Simulation summary

| Formula | Symmetry | Theory | DOS effective mass of electrons m_de [m_0] | Hole density-of-states effective mass [m_0] | Minimum interband spacing to the next-higher band over near-edge electron states [eV] | Effective electron mass m_n* in the direction of lowest mass [m_0] | m*_e along the heaviest axis [m_0] | Magnitude of the exchange splitting of the conduction band edge [eV] |
|---|---|---|---|---|---|---|---|---|
| Sr2GeS4 | Ama2, orthorhombic | r²SCAN | 0.61 | 2.17 | 0.52 | 0.51 | 0.82 | 0.00 |